Calculated properties

Q: What does r2SCAN with spin–orbit coupling give for GaK6As3 [No. 11]?
A: The valence-band spin splitting is 0.00 meV, the valence-band spin-splitting constant is 0.00 eV Å, the spin splitting of the conduction band is 0.00 meV and the CB spin-splitting coefficient α is 0.00 eV Å.

Task: estimate the r2SCAN with spin–orbit coupling result for CuYCsBr5 [No. 15].
Answer: valence-band spin splitting 0.00 meV, valence-band spin-splitting constant 0.00 eV Å, spin splitting of the conduction band 0.00 meV and CB spin-splitting coefficient α 0.00 eV Å

Task: estimate the r2SCAN with spin–orbit coupling result for InTaTe2O8 [No. 29].
Answer: valence-band spin splitting 0.00 meV, spin splitting of the conduction band 0.00 meV and CB spin-splitting coefficient α 0.13 eV Å

Task: estimate the r2SCAN with spin–orbit coupling result for Cu3Rb2CsAs2 [No. 166].
Answer: valence-band spin splitting 0.00 meV, valence-band spin-splitting constant 0.00 eV Å, spin splitting of the conduction band 0.00 meV and CB spin-splitting coefficient α 0.00 eV Å

Task: estimate the r2SCAN with spin–orbit coupling result for ZrYbSi2O7 [No. 5].
Answer: valence-band spin splitting 4 meV, spin splitting of the conduction band 5 meV and CB spin-splitting coefficient α 0.10 eV Å

Task: estimate the r2SCAN with spin–orbit coupling result for SnAgLiBr4 [No. 74].
Answer: valence-band spin splitting 0.00 meV, valence-band spin-splitting constant 0.00 eV Å, spin splitting of the conduction band 0.00 meV and CB spin-splitting coefficient α 0.00 eV Å

Task: estimate the r2SCAN with spin–orbit coupling result for LuAlO3 [R-3c].
Answer: valence-band spin splitting 0.00 meV, valence-band spin-splitting constant 0.00 eV Å, spin splitting of the conduction band 0.00 meV and CB spin-splitting coefficient α 0.00 eV Å

Q: What does r2SCAN with spin–orbit coupling give for TiCu2BaS4 [No. 23]?
A: The valence-band spin splitting is 0.00 meV, the valence-band spin-splitting constant is 0.10 eV Å and the spin splitting of the conduction band is 0.00 meV.

Q: What does r2SCAN with spin–orbit coupling give for AgRbSe3 [No. 15]?
A: The valence-band spin splitting is 0.00 meV, the valence-band spin-splitting constant is 0.00 eV Å, the spin splitting of the conduction band is 0.00 meV and the CB spin-splitting coefficient α is 0.00 eV Å.

Task: estimate the r2SCAN with spin–orbit coupling result for VP2O4Cl7 [No. 2].
Answer: valence-band spin splitting 0.00 meV, valence-band spin-splitting constant 0.00 eV Å, spin splitting of the conduction band 0.00 meV and CB spin-splitting coefficient α 0.00 eV Å

Q: What does r2SCAN with spin–orbit coupling give for ordered Rb0.2K0.8I [No. 139]?
A: The valence-band spin splitting is 0.00 meV, the valence-band spin-splitting constant is 0.00 eV Å, the spin splitting of the conduction band is 0.00 meV and the CB spin-splitting coefficient α is 0.00 eV Å.

Task: estimate the r2SCAN with spin–orbit coupling result for Ba3ZrSn2O9 [P-3m1].
Answer: valence-band spin splitting 0.00 meV, valence-band spin-splitting constant 0.00 eV Å, spin splitting of the conduction band 0.00 meV and CB spin-splitting coefficient α 0.00 eV Å

Q: What does r2SCAN with spin–orbit coupling give for SnNa2TeS4 [No. 82]?
A: The valence-band spin splitting is 20 meV, the valence-band spin-splitting constant is 0.07 eV Å and the spin splitting of the conduction band is 23 meV.

Q: What does r2SCAN with spin–orbit coupling give for AgBa8As5 [No. 82]?
A: The valence-band spin splitting is 76 meV and the spin splitting of the conduction band is 10 meV.

Q: What does r2SCAN with spin–orbit coupling give for C22H18Cu4I4N4S2 [No. 2]?
A: The valence-band spin splitting is 0.00 meV, the valence-band spin-splitting constant is 0.00 eV Å, the spin splitting of the conduction band is 0.00 meV and the CB spin-splitting coefficient α is 0.00 eV Å.

Task: estimate the r2SCAN with spin–orbit coupling result for C4H14O8P2Zn [No. 15].
Answer: valence-band spin splitting 0.00 meV, valence-band spin-splitting constant 0.00 eV Å, spin splitting of the conduction band 0.00 meV and CB spin-splitting coefficient α 0.00 eV Å